Simulation summary

[PBE] TaW5Nb2C6 in Pm: atomic volume = 11.8 Å³/atom
[LDA] NbAs2 in C2/m, (110) surface, 9.3 Å film: avg. NN distance rNN = 2.571 Å, z_max − z_min of the slab's atomic positions = 8.342 Å, min. internuclear distance = 2.421 Å
[PBEsol] SnSi2C3 in P3m1, B replacing C (B_{C}) (next to 1 Si and 3 Sn), 1 of 12 replaced: calculated E_LUMO − E_HOMO = 0.000 eV
[PBEsol] MoReS2Te2 in Imm2, In replacing Re (In_{Re}), 1 of 4 replaced: substitution energy = 1.51 eV